Relaxed structures from a DFT study of interstitial O near the interface of Al2O3 on Si(001)

They can include metastable forms and reference structures, such as a clean host or a free molecule. Learned potentials proposed many of the starting structures, and made any amorphous part.

A periodic cell (Al54H4O94Si104, charge +1, net moment 1 μB), relaxed in HSE06:
256
Lattice="10.8885 0 0 0 10.8885 0 0.0498 0.3116 31.9149" pbc="T T T"
O 1.496 4.276 0.075
O 4.063 7.106 0.143
Si 8.173 2.358 0.301
Si 0.32 5.367 0.534
Si 5.117 5.912 0.536
Si 5.974 10.38 0.5
Si 10.677 0.45 0.673
Si 2.574 3.194 0.714
Si 3.063 8.268 0.724
Si 7.735 8.76 0.666
O 8.558 3.818 0.858
Si 6.83 1.283 1.836
Si 1.425 7.01 1.822
Si 6.809 6.976 1.863
Si 9.496 9.705 1.893
Si 1.408 1.573 1.96
Si 4.119 4.345 1.995
Si 9.651 4.389 1.969
Si 4.299 9.682 2.018
Si 5.543 2.853 3.146
Si 2.841 0.189 3.232
Si 0.052 8.345 3.184
Si 8.212 0.149 3.344
Si 10.876 2.88 3.319
Si 2.721 5.675 3.315
Si 8.231 5.699 3.267
Si 5.542 8.281 3.38
Si 6.877 4.239 4.548
Si 4.165 1.572 4.592
Si 1.374 4.275 4.637
Si 9.585 7.042 4.629
Si 1.431 9.706 4.555
Si 9.559 1.521 4.682
Si 4.111 6.975 4.682
Si 6.881 9.667 4.705
Si 0.075 0.153 5.964
Si 5.49 0.186 5.986
Si 2.774 2.906 5.96
Si 8.2 2.913 5.99
Si 0.033 5.644 5.991
Si 5.502 5.577 5.952
Si 2.755 8.361 5.985
Si 8.249 8.346 6.051
Si 1.42 1.527 7.321
Si 4.136 4.252 7.321
Si 9.568 4.269 7.342
Si 6.854 6.946 7.332
Si 1.411 6.993 7.347
Si 4.121 9.709 7.34
Si 6.853 1.543 7.351
Si 9.618 9.715 7.36
Si 2.76 0.165 8.707
Si 8.241 0.182 8.702
Si 0.045 2.884 8.687
Si 5.481 2.905 8.698
Si 2.79 5.617 8.686
Si 8.214 5.613 8.716
Si 5.493 8.328 8.686
Si 0.064 8.35 8.718
Si 4.127 1.531 10.029
Si 1.415 4.251 10.022
Si 9.574 7.002 10.046
Si 6.878 9.688 10.031
Si 9.581 1.535 10.086
Si 6.853 4.248 10.059
Si 4.147 6.964 10.063
Si 1.406 9.699 10.089
Si 5.53 0.195 11.361
Si 2.751 2.867 11.389
Si 8.182 2.881 11.443
Si 0.053 5.629 11.365
Si 5.54 5.629 11.445
Si 2.773 8.315 11.423
Si 8.22 8.339 11.439
Si 0.036 0.16 11.475
Si 4.171 4.19 12.689
Si 9.549 4.31 12.698
Si 4.195 9.706 12.666
Si 1.411 1.535 12.803
Si 6.834 1.503 12.825
Si 1.389 6.949 12.769
Si 6.912 6.978 12.844
Si 9.528 9.703 12.843
Si 2.824 5.532 14.012
Si 10.841 2.952 14.059
Si 5.537 8.438 14.105
Si 2.868 11.01 14.062
Si 5.455 2.878 14.175
Si 8.283 5.584 14.227
Si 10.886 8.286 14.16
Si 8.152 0.162 14.27
Si 4.169 6.973 15.248
Si 1.45 9.682 15.346
Si 1.447 4.191 15.353
Si 9.498 1.663 15.509
Si 6.847 4.204 15.528
Si 4.106 1.487 15.558
Si 9.608 6.953 15.666
Si 6.775 9.702 15.705
Si 0.462 0.603 16.398
Si 2.152 2.284 16.572
Si 5.705 5.913 16.648
Si 2.685 8.142 16.612
Si 0.526 5.809 16.756
Si 7.988 8.115 17.021
Si 5.6 0.445 17.102
Si 7.959 2.727 17.055
O 1.576 7.025 17.106
O 6.863 6.929 17.249
O 6.969 1.389 17.5
H 0.136 0.3 17.818
H 4.935 5.359 17.776
O 3.601 8.705 17.793
O 2.172 2.352 18.225
O 0.446 5.046 18.193
O 8.537 8.763 18.377
O 8.302 3.348 18.472
O 5.195 0.378 18.724
Al 1.607 0.846 19.296
Al 1.039 3.623 19.262
O 1.481 10.027 19.267
Al 7.025 0.874 19.425
Al 3.74 8.245 19.454
O 8.781 0.596 19.604
O 2.474 4.655 19.623
O 5.437 7.593 19.607
O 0.335 2.038 19.678
O 5.381 4.701 19.817
Al 1.151 6.039 19.772
O 7.912 5.596 19.864
Al 8.648 9.617 19.936
O 2.243 7.466 19.978
Al 6.25 6.131 20.068
O 10.687 7.199 20.095
Al 7.652 3.761 20.16
O 6.584 2.296 20.303
O 6.909 10.14 20.29
Al 4.436 0.199 20.418
Al 0.856 8.775 20.351
O 2.893 1.042 20.505
Al 9.83 1.578 20.637
Al 3.89 4.416 20.591
O 0.229 4.676 20.554
Al 9.124 6.606 20.712
O 4.289 9.39 20.682
O 10.172 9.617 20.802
Al 6.029 8.701 20.967
O 8.082 8.089 21.079
O 9.073 3.108 21.165
O 4.131 3.016 21.628
O 6.111 6.6 21.801
O 5.25 0.713 21.905
O 10.614 0.908 22.044
O 6.933 4.04 22.049
O 3.409 5.488 22.014
Al 2.791 1.913 22.051
Al 5.854 2.483 22.063
Al 10.446 4.412 22.149
O 1.379 9.186 22.109
O 9.084 5.665 22.235
O 1.511 3.131 22.341
Al 10.643 10.01 22.516
O 6.223 9.122 22.729
Al 4.659 6.449 22.767
O 7.369 1.654 22.902
Al 8.2 8.42 22.89
Al 6.675 10.915 22.913
Al 8.329 3.103 22.973
Al 2.17 4.638 22.977
O 0.72 5.6 23.042
Al 7.226 5.553 23.108
O 9.993 8.286 23.176
O 8.355 10.194 23.248
O 2.158 0.904 23.324
O 3.984 7.947 23.264
O 10.073 3.146 23.443
Al 2.428 8.751 23.413
Al 0.416 1.776 23.52
Al 10.904 6.979 23.948
O 5.284 2.704 23.955
O 5.487 5.537 23.988
O 7.653 7.126 23.964
O 10.758 10.793 24.24
O 7.961 4.33 24.308
Al 4.98 9.162 24.276
O 2.977 4.107 24.424
O 5.736 10.807 24.489
O 1.466 7.827 24.581
Al 4.74 4.173 24.697
O 3.208 9.767 24.684
Al 9.147 10.43 24.832
Al 2.141 0.421 25.077
Al 5.062 1.395 25.073
O 1.034 2.031 25.298
O 10.262 6.141 25.352
Al 8.88 5.048 25.59
O 5.71 8.27 25.643
O 3.438 1.557 25.684
Al 7.401 7.653 25.66
O 8.572 9 25.698
Al 2.317 3.13 25.848
O 8.55 0.544 26.172
Al 1.981 8.399 26.219
O 1.447 10.187 26.437
O 5.856 1.97 26.55
O 4.48 4.314 26.467
O 7.736 6.073 26.459
O 1.853 4.877 26.579
O 9.907 4.215 26.789
O 3.464 7.414 26.759
Al 0.279 5.711 26.915
Al 7.351 1.335 27.136
Al 3.401 5.679 27.061
O 0.782 7.486 27.2
Al 5.194 8.096 27.418
Al 8.235 9.735 27.352
Al 4.711 2.83 27.655
O 2.739 2.859 27.724
O 7.255 8.266 27.666
Al 0.418 10.828 27.744
O 7.979 2.673 28.023
Al 9.696 2.964 27.96
O 9.942 9.697 27.957
Al 7.616 6.564 28.188
O 7.065 10.88 28.216
O 10.626 1.498 28.317
O 5.662 6.531 28.273
O 4.698 9.416 28.369
Al 10.63 8.106 28.505
O 9.415 6.871 28.593
O 0.497 5.194 28.685
O 4.432 1.337 28.785
Al 1.907 4.18 28.828
O 3.321 5.259 28.838
O 5.591 3.771 28.896
O 1.798 10.931 28.939
Al 2.706 1.529 28.954
Al 5.464 10.738 29.122
O 7.948 5.177 29.318
Al 7.274 3.571 29.405
Al 5.006 5.376 29.413
Al 9.807 5.376 29.649
O 9.877 3.472 29.668
O 1.645 2.692 29.881
O 0.566 8.585 29.89
Al 10.857 2.051 30.145
Al 1.41 9.936 30.382
O 7.398 2.701 30.866
O 5.677 10.84 30.852
O 0.406 0.434 31.041
O 5.504 5.53 31.043
O 10.341 5.99 31.182
H 8.218 8.685 31.208
O 2.625 9.615 31.512
H 3.42 2.862 31.55
O 9.745 1.956 31.871

A periodic cell (Al108H8O187Si208), relaxed in HSE06:
511
Lattice="10.8885 10.8885 0 -10.8885 10.8885 0 0.0498 0.3116 31.9149" pbc="T T T"
O 1.474 4.271 0.081
O -6.834 7.091 0.133
O 4.029 7.108 0.135
O 1.434 15.122 0.081
Si 8.169 13.236 0.3
Si 0.307 5.37 0.546
Si -5.773 5.906 0.542
Si 5.097 5.931 0.541
Si -4.885 10.434 0.51
Si 5.969 10.373 0.503
Si 0.227 16.181 0.539
Si -2.515 13.48 0.556
Si -0.211 0.449 0.673
Si 2.558 3.193 0.723
Si -7.843 8.242 0.72
Si 3.044 8.273 0.738
Si -3.155 8.782 0.674
Si 7.73 8.756 0.663
Si -0.194 11.352 0.691
Si 2.55 14.075 0.724
O -2.328 3.801 0.865
Si 1.41 7.012 1.835
Si -4.015 12.236 1.846
Si 6.825 12.162 1.836
Si 1.383 17.846 1.811
Si -4.086 6.988 1.86
Si 6.794 6.973 1.857
Si -1.397 9.726 1.905
Si 9.494 9.699 1.888
Si -1.331 15.064 1.892
Si 1.395 1.573 1.971
Si 4.107 4.348 1.994
Si -1.247 4.389 1.98
Si -6.591 9.685 2.002
Si 4.302 9.669 2.028
Si 1.423 12.446 1.988
Si 4.104 15.231 1.992
Si 5.535 13.736 3.146
Si 0.041 8.352 3.198
Si -8.064 11.06 3.233
Si -5.368 13.737 3.163
Si -2.69 16.487 3.182
Si 0.039 19.207 3.179
Si -0.021 2.884 3.33
Si -2.671 5.705 3.269
Si 2.711 5.673 3.323
Si 8.21 11.029 3.346
Si 2.851 11.061 3.255
Si 0.002 13.759 3.341
Si 2.71 16.554 3.321
Si -5.355 8.286 3.381
Si 5.542 8.268 3.393
Si -2.684 11.048 3.367
Si -4.019 4.236 4.549
Si 1.369 4.271 4.648
Si -1.314 7.041 4.636
Si -9.472 9.685 4.554
Si 1.429 9.699 4.572
Si -6.743 12.442 4.597
Si 4.173 12.449 4.605
Si -4.033 15.113 4.559
Si -1.329 17.856 4.567
Si -1.337 1.516 4.688
Si -6.785 6.973 4.681
Si 4.105 6.966 4.694
Si -4.015 9.663 4.715
Si 6.885 9.653 4.711
Si -1.325 12.407 4.703
Si 1.384 15.148 4.654
Si 0.069 0.139 5.963
Si -2.697 2.91 5.993
Si 2.764 2.895 5.967
Si -5.393 5.574 5.954
Si 0.027 5.641 5.996
Si 5.495 5.57 5.964
Si -8.142 8.352 5.989
Si 2.753 8.353 5.998
Si 0.078 11.036 5.981
Si -5.408 11.069 5.993
Si 5.497 11.063 5.996
Si -2.696 13.796 5.999
Si 2.78 13.781 5.974
Si 0.023 16.516 5.982
Si -2.637 19.184 6.019
Si -2.647 8.342 6.059
Si 1.412 1.513 7.328
Si 4.131 4.238 7.33
Si -1.326 4.264 7.347
Si -4.039 6.939 7.341
Si 6.853 6.935 7.34
Si -6.775 9.701 7.347
Si 9.612 9.681 7.343
Si 1.424 12.408 7.339
Si 4.138 15.133 7.331
Si -1.325 15.151 7.35
Si 1.399 17.87 7.346
Si 1.406 6.985 7.359
Si -1.274 9.708 7.372
Si 4.121 9.702 7.35
Si -4.043 12.424 7.36
Si 6.853 12.424 7.36
Si 0.039 2.877 8.688
Si -2.676 5.608 8.72
Si 2.786 5.607 8.691
Si -5.402 8.322 8.689
Si 0.06 8.344 8.725
Si 5.493 8.321 8.69
Si -8.133 11.046 8.711
Si 2.762 11.046 8.717
Si 8.243 11.049 8.692
Si -2.652 11.065 8.708
Si -5.413 13.786 8.705
Si 0.042 13.768 8.693
Si 5.481 13.787 8.704
Si -2.675 16.494 8.722
Si 2.783 16.497 8.685
Si 0.059 19.229 8.717
Si 1.411 4.242 10.031
Si -4.015 9.68 10.039
Si 6.878 9.679 10.038
Si -6.765 12.41 10.04
Si 4.128 12.414 10.041
Si 1.412 15.134 10.032
Si -1.309 1.52 10.085
Si -4.035 4.243 10.067
Si -6.747 6.956 10.067
Si -1.317 6.996 10.056
Si 4.146 6.955 10.069
Si -9.487 9.691 10.094
Si 1.404 9.692 10.099
Si -1.309 12.418 10.095
Si -4.038 15.131 10.068
Si -1.316 17.885 10.055
Si -2.704 2.871 11.437
Si 2.75 2.86 11.391
Si -5.347 5.625 11.44
Si 0.053 5.625 11.368
Si -8.12 8.308 11.421
Si -2.672 8.334 11.443
Si 2.771 8.307 11.423
Si 8.219 8.334 11.443
Si -5.361 11.076 11.365
Si 5.531 11.077 11.363
Si -2.707 13.765 11.443
Si 2.751 13.75 11.391
Si -5.347 16.513 11.444
Si 0.053 16.516 11.37
Si 0.036 0.153 11.476
Si 0.036 11.043 11.478
Si -1.339 4.302 12.701
Si -6.697 9.696 12.671
Si 4.194 9.698 12.67
Si -6.721 15.078 12.692
Si 4.169 15.08 12.692
Si -1.341 15.195 12.704
Si 1.411 1.529 12.813
Si 1.389 6.944 12.779
Si -1.36 9.695 12.85
Si 9.53 9.696 12.849
Si -4.053 12.385 12.832
Si 1.41 12.42 12.813
Si 6.838 12.386 12.83
Si 1.389 17.835 12.779
Si -3.979 6.974 12.852
Si -3.978 17.864 12.853
Si 2.829 5.529 14.008
Si 2.83 16.419 14.006
Si -0.043 2.953 14.056
Si -5.356 8.429 14.102
Si 5.533 8.432 14.102
Si -8.021 11 14.06
Si 2.868 11.002 14.058
Si -0.046 13.842 14.056
Si -2.601 5.58 14.222
Si -0.005 8.285 14.162
Si -5.432 13.766 14.167
Si 5.459 13.766 14.164
Si -2.603 16.47 14.225
Si -0.003 19.176 14.162
Si -2.734 11.048 14.271
Si 8.157 11.05 14.27
Si -6.728 6.974 15.26
Si 4.161 6.975 15.258
Si 1.448 4.197 15.359
Si -9.436 9.675 15.358
Si 1.452 9.675 15.353
Si 1.447 15.087 15.354
Si -1.385 1.665 15.515
Si -1.388 12.553 15.515
Si -4.044 15.094 15.528
Si 6.848 15.093 15.525
Si -6.781 12.375 15.552
Si 4.108 12.378 15.551
Si -1.282 6.949 15.678
Si -4.113 9.693 15.708
Si 6.776 9.698 15.705
Si -1.281 17.841 15.675
Si 0.472 0.609 16.393
Si 0.472 11.498 16.388
Si -5.182 5.908 16.639
Si 5.707 5.914 16.64
Si 2.68 8.138 16.611
Si -8.727 13.18 16.56
Si 2.159 13.182 16.556
Si 2.681 19.026 16.616
Si 0.525 5.809 16.757
Si 0.524 16.699 16.751
Si -2.907 8.11 17.021
Si -2.93 13.62 17.041
Si 7.965 13.622 17.041
Si -2.905 19.004 17.015
O 1.575 7.023 17.141
Si -5.287 11.327 17.084
Si 5.604 11.334 17.081
O 1.575 17.91 17.145
O -4.031 6.921 17.276
O -4.029 17.816 17.271
O -3.918 12.276 17.501
O 6.975 12.28 17.501
H 0.16 0.318 17.822
H 4.933 5.36 17.768
O -7.296 8.714 17.802
O 3.588 8.716 17.799
H 0.163 11.206 17.818
H 4.931 16.237 17.762
O 2.181 2.36 18.222
O 0.443 5.05 18.207
O 2.17 13.25 18.218
O 0.437 15.935 18.197
O -2.366 8.758 18.39
O 8.529 8.764 18.382
O -2.593 3.349 18.47
O -2.604 14.233 18.472
O -5.684 11.265 18.719
O 5.202 11.275 18.714
Al 1.065 3.627 19.247
Al 1.055 14.515 19.243
O -9.402 10.034 19.286
O 1.478 10.032 19.288
Al -9.274 11.742 19.28
Al 1.604 11.741 19.274
Al -3.861 11.775 19.401
Al 7.03 11.779 19.4
Al -7.156 8.261 19.457
Al 3.725 8.262 19.453
O 2.499 4.665 19.608
O -5.459 7.604 19.622
O 5.421 7.601 19.62
O -2.105 11.492 19.601
O 8.786 11.496 19.603
O 2.491 15.555 19.602
O 0.348 2.05 19.683
O 0.341 12.938 19.686
Al 1.155 16.934 19.744
Al 1.158 6.043 19.759
O -5.481 15.581 19.829
O 5.404 15.592 19.825
O -2.969 5.607 19.867
Al -2.243 9.631 19.931
Al 8.648 9.633 19.925
O -2.977 16.494 19.857
O 2.24 7.473 19.998
O 2.242 18.361 19.994
Al -3.242 3.771 20.144
Al -4.63 6.146 20.057
O -0.2 7.199 20.103
Al -3.259 14.658 20.142
Al -4.636 17.033 20.054
O -0.202 18.091 20.087
O -3.979 10.163 20.308
O 6.909 10.163 20.294
O -4.309 13.178 20.311
O 6.587 13.187 20.305
Al 0.855 19.665 20.35
Al 0.85 8.778 20.358
Al -6.437 11.099 20.406
Al 4.443 11.105 20.394
O -7.983 11.941 20.494
O 2.897 11.944 20.485
Al -1.051 1.594 20.628
Al 3.903 4.418 20.588
O 0.276 4.669 20.575
Al -1.06 12.483 20.628
Al 3.899 15.313 20.577
O 0.265 15.565 20.562
Al -1.77 6.628 20.711
O -6.599 9.405 20.688
O 4.285 9.411 20.675
Al -1.772 17.514 20.692
O -0.726 9.619 20.812
O -0.722 20.505 20.806
Al -4.86 8.719 20.967
Al 6.02 8.726 20.954
O -2.816 8.102 21.087
O -2.816 18.989 21.072
O -1.815 3.123 21.16
O -1.823 14.014 21.154
O -6.75 13.912 21.637
O 4.135 13.916 21.621
O -4.768 6.596 21.803
O 6.115 6.59 21.799
O -5.653 11.611 21.92
O 5.234 11.617 21.902
O -0.27 0.918 22.039
O 3.412 5.483 22.018
O -0.29 11.809 22.049
Al 2.812 12.79 22.042
O 3.411 16.38 22.008
Al -0.45 4.429 22.145
O 1.37 9.192 22.117
Al -8.07 12.78 22.055
Al -5.032 13.377 22.064
Al 5.855 13.381 22.054
O -3.957 14.931 22.052
O 6.936 14.934 22.055
Al -0.459 15.326 22.132
O 1.378 20.079 22.11
O -1.8 5.683 22.236
O -1.808 16.577 22.221
O 1.537 3.102 22.384
O 1.527 14 22.359
Al -0.25 10.022 22.522
Al -0.239 20.911 22.512
O -4.665 9.129 22.735
O 6.208 9.13 22.72
Al 4.66 6.455 22.761
Al 4.662 17.343 22.758
Al -2.689 8.433 22.896
Al 8.203 8.429 22.875
Al -4.216 10.923 22.914
Al 6.664 10.922 22.901
O -3.519 12.549 22.906
O 7.365 12.549 22.903
Al -2.559 3.109 22.966
Al 2.178 4.63 22.984
Al -2.56 14.001 22.961
Al 2.168 15.528 22.964
O 0.717 16.489 23.041
Al -3.663 5.563 23.105
O 0.724 5.592 23.057
Al -3.666 16.453 23.093
O -0.898 8.289 23.181
O 8.341 10.199 23.244
O -0.895 19.183 23.18
O -6.898 7.955 23.259
O 3.978 7.952 23.258
O -2.536 10.205 23.266
O -8.711 11.76 23.322
O 2.165 11.78 23.312
O -0.813 3.155 23.435
Al -8.457 8.754 23.405
Al 2.42 8.751 23.413
O -0.815 14.058 23.425
Al 0.436 1.794 23.502
Al 0.435 12.703 23.488
Al 0.014 6.98 23.944
Al 0.017 17.871 23.942
O -3.237 18.028 23.949
O -3.233 7.136 23.971
O -5.59 13.609 23.974
O 5.277 13.603 23.953
O -5.399 16.445 23.995
O 5.486 16.438 23.991
O -0.125 10.793 24.248
O -0.137 21.69 24.236
O -2.922 4.34 24.308
Al -5.902 9.164 24.281
Al 4.972 9.168 24.266
O -2.925 15.231 24.3
O 2.992 4.131 24.447
O 2.974 15.016 24.422
O -5.156 10.815 24.497
O 5.719 10.815 24.479
O 1.463 7.826 24.582
O 1.471 18.713 24.569
O -7.684 9.739 24.718
O 3.191 9.756 24.702
Al -6.131 15.08 24.712
Al 4.737 15.074 24.692
Al 9.141 10.44 24.822
Al -1.741 10.46 24.846
Al -8.736 11.315 25.077
Al 2.115 11.315 25.068
Al -5.802 12.3 25.093
Al 5.049 12.291 25.066
O 1.054 2.04 25.287
O 1.029 12.939 25.274
O -0.623 6.15 25.358
O -0.623 17.027 25.352
Al -2.004 5.056 25.59
Al 7.396 7.667 25.636
O 5.708 8.284 25.636
Al -2.012 15.944 25.586
Al -3.482 7.665 25.665
O -5.172 8.28 25.652
O -2.322 9.027 25.708
O 8.568 9.01 25.692
O -7.435 12.443 25.682
O 3.424 12.448 25.673
Al 2.315 14.026 25.837
Al 2.339 3.129 25.852
Al 1.987 8.42 26.21
O 8.535 11.44 26.162
O -2.333 11.467 26.197
Al 2.009 19.314 26.191
O -9.439 10.208 26.434
O 1.436 10.205 26.446
O -3.16 16.981 26.437
O -3.145 6.083 26.462
O 5.846 12.864 26.544
O -6.376 15.219 26.488
O 4.479 15.212 26.463
O 1.866 4.877 26.611
O -5.008 12.882 26.574
O 1.847 15.771 26.58
O -0.974 4.222 26.789
O 3.466 7.427 26.758
O -1.02 15.102 26.809
O 3.477 18.31 26.757
Al 0.286 5.724 26.918
Al 0.278 16.625 26.914
Al 3.422 5.694 27.07
Al 7.344 12.237 27.131
Al 3.399 16.576 27.055
O 0.788 7.5 27.198
Al -3.527 12.238 27.191
O 0.805 18.398 27.175
Al 8.231 9.752 27.341
Al -5.689 8.1 27.427
Al 5.196 8.111 27.412
Al -2.653 9.74 27.365
O -3.631 8.27 27.672
O 7.25 8.285 27.665
Al -10.464 10.846 27.741
Al -6.142 13.744 27.692
Al 4.709 13.729 27.652
O -8.118 13.754 27.722
O 2.741 13.752 27.714
Al 0.413 10.842 27.762
O -0.946 20.608 27.935
Al -1.193 2.976 27.963
O -0.949 9.706 27.967
O 7.978 13.574 28.016
Al -1.212 13.859 27.994
Al -3.268 6.57 28.192
O -3.826 10.87 28.23
O 7.063 10.895 28.215
O -2.921 13.524 28.18
Al -3.266 17.475 28.16
O -0.263 1.51 28.314
O -5.22 6.537 28.281
O 5.657 6.536 28.254
O -0.268 12.4 28.336
O -6.187 9.413 28.391
O 4.698 9.429 28.363
Al -0.252 8.114 28.506
O -1.448 17.775 28.529
Al -0.245 19.021 28.467
O -1.47 6.882 28.595
O 0.498 5.212 28.689
O 0.511 16.112 28.677
Al 1.911 4.196 28.802
O 3.333 5.266 28.842
O -6.443 12.235 28.797
O 4.433 12.237 28.785
Al 1.908 15.078 28.812
O 3.324 16.154 28.831
O -9.081 10.946 28.934
O 1.8 10.942 28.947
O 5.593 14.667 28.891
Al -8.172 12.432 28.955
Al 2.707 12.428 28.953
O -5.27 14.663 28.966
Al -5.423 10.74 29.137
Al 5.463 10.747 29.125
O -2.936 5.184 29.318
O -2.92 16.113 29.285
Al 5.013 5.398 29.421
Al 7.275 14.468 29.406
Al 5.006 16.27 29.416
Al -3.584 14.523 29.534
Al -1.07 16.297 29.617
O -1.01 3.484 29.668
Al -1.077 5.387 29.655
O -0.985 14.397 29.678
O 1.644 2.709 29.86
O 0.573 8.599 29.886
O 1.652 13.596 29.871
O 0.559 19.497 29.863
Al -0.028 2.064 30.15
Al -0.024 12.97 30.175
Al -9.475 9.945 30.376
Al 1.405 9.952 30.394
O 5.669 10.84 30.852
O -5.171 10.908 30.854
O 7.399 13.589 30.859
O -10.465 11.334 31.039
O 0.403 11.338 31.047
O 5.507 16.412 31.045
O -5.374 16.465 31.04
O -0.551 6.003 31.186
H -2.674 8.716 31.211
H 8.207 8.681 31.201
O -3.343 14.065 31.163
O -0.592 16.889 31.172
O -8.266 9.59 31.499
O 2.611 9.629 31.53
H -7.492 13.748 31.553
H 3.392 13.75 31.554
O -1.148 1.947 31.856
O -1.093 12.895 31.895
